Crystal, Symmetry, Case, Functional, Remark, Result
Al3P2As, "Imm2, orthorhombic", -, PBE+D2, doubtful, CBM effective mass 0.32 m_0
MoReS4, "P-6m2, hexagonal", at 4 GPa, rev-vdW-DF2, -, average DOS within approximately ±0.2 eV of the Fermi level 0.473 states/eV per atom
HfTiSi4, Amm2, -1.2% biaxial strain in the (010) plane, DFT (PBE), -, average volume per atom 15.1 Å³ per atom
PtPdCo2, "C2/m, monoclinic", -, DFT (PBEsol), -, average Co-site bond length (12 nearest neighbors) 2.634 Å
Ti12In2TlSn, "P-6m2, hexagonal", -, MACE-MPA-0 (machine-learned potential), -, ΔEf -0.15 eV/atom
InAlSb2, P-4m2, -0.5% uniaxial strain along [100], PET-MAD-S 1.6 (machine-learned potential), without LO-TO splitting, highest Γ-point phonon frequency 309 cm^-1
Li3In, Fm-3m, -, DFT (PBEsol), -, ΔEf -0.26 eV/atom
Ti2CuZnSi4, "P-4m2, tetragonal", -, PET-OMAD-S (machine-learned potential), -, wavenumber of the lowest-lying optical phonon at the Brillouin zone centre (negative if imaginary) 133.8 cm^-1
TiWC, "P3m1, trigonal", at 5 GPa, DFT (PBE), -, average volume per atom 12.4 Å³ per atom
KCuNbN2, "P-4m2, tetragonal", +0.8% biaxial strain in the (100) plane, DFT (PBE), -, average DOS within approximately ±0.2 eV of the Fermi level 0.561 states/eV per atom; ΔE vs. the undeformed cell 0.695 meV atom⁻¹; avg. in-plane stress (+ = tension) 0.749 GPa
MoSiAs, "P4/nmm, tetragonal", on the lattice of NbSiAs, DFT (r2SCAN), -, average DOS within approximately ±0.2 eV of the Fermi level 0.564 states/eV per atom
Zn3S2Se, Cc, -, Stillinger-Weber (force field), -, configurational energy (Imm2 ordering taken as zero) 0.150 meV atom⁻¹
K4ZnP2, "R-3m, rhombohedral", -, DFT (PBEsol), -, theoretical band gap Eg 0.99 eV
TaSbO5, "Amm2, orthorhombic", -, HSE03, doubtful: it includes the strain energy of another functional's geometry, configurational energy (Pmma ordering taken as zero) -4.445 meV atom⁻¹
MgCd2Te3, P3m1, "+2% biaxial strain in the (0001) plane, other dimensions held", DFT (PBEsol), -, average nearest-neighbor distance 2.830 Å; smallest first-neighbour distance of tellurium 2.817 Å; distance from Te to its farthest first-shell neighbor 2.852 Å
K4TeO5, "P-1, triclinic", -, DFT (PBE), doubtful, harmonic average of the effective mass of holes over crystal directions 4.722 m_0
Hf5TiN6, "C2/m, monoclinic", -, DFT (r2SCAN), -, average Ti-site bond length (6 nearest neighbors) 2.240 Å
ordered AlTe0.25Se0.25S0.5, "P3m1, trigonal", -, rVV10, -, theoretical smallest direct gap 0.984 eV
A15 Nb3Ir, -, -, MS2, "doubtful: the k-mesh, or the interpolation on it, may be too coarse", average DOS within approximately ±0.2 eV of the Fermi level 0.605 states/eV per atom
Hf2GeSiO8, Cmm2, -, DFT (PBE), -, CBM effective mass 0.53 m_0
Sn2GeSi, R3m, -, r²SCAN+rVV10, -, ΔEf 0.20 eV/atom
LiEuAs, Pnma, -, PBE+U, -, average volume per atom 22.9 Å³ per atom
KEuPd5Zn5, "Cmm2, orthorhombic", -, revPBE+U, doubtful, average DOS within approximately ±0.4 eV of the Fermi level 0.375 states/eV per atom; spin polarization near the Fermi level 2.04 %
Pd3Sb, "I-4, tetragonal", -, PET-OMat-S (machine-learned potential), -, ΔEf -0.37 eV/atom
C14 TiMn2, -, -, DFT (r2SCAN), doubtful, net magnetization 1.56 μ_B/atom
NaNbCl6, -, "two-dimensional (2D) nanosheet, +3% biaxial strain in its plane", HSE06@PBE, -, theoretical band gap Eg 4.02 eV
NbWS3Te, "P3m1, trigonal", +1.6% biaxial strain in the (0001) plane, rev-vdW-DF2, -, average DOS within approximately ±0.2 eV of the Fermi level 0.482 states/eV per atom
Ge3Si3C2, Pmm2, -, PBE+D3(BJ), -, average DOS within approximately ±0.4 eV of the Fermi level 0.157 states/eV per atom
K3NbO8, "I-42m, tetragonal", -, MACE-MPA-0 (machine-learned potential), -, average volume per atom 16.3 Å³ per atom
SbGaSe2Te, "R3m, rhombohedral", -, DFT (LDA), -, average volume per atom 25.1 Å³ per atom
AuCuBr2, "P-4m2, tetragonal", -, PBE+D4, without LO-TO splitting, highest Γ-point phonon frequency 159 cm^-1
r-BN, -, -, r²SCAN+rVV10, -, single-crystal elastic constant C33 37.90 GPa; single-crystal elastic constant C44 6.67 GPa